Calculated properties

Ru-decorated Σ5(001) twist GB in fcc-Cu, substitutional solute on the Cu site, 3.13 atoms nm⁻² by LDA (remark: the functionals differ on the solute's moment) -> magnetic moment of the Ru solute 0.00 μB